Computed values

* homolytic cleavage of the Pd–I bond in gaseous PdI: r2SCAN-D4//ωB97X-D3(BJ) (remark: not checked against measurements; includes a large, rough spin-orbit shift) bond dissociation energy at 0 K 2.42 eV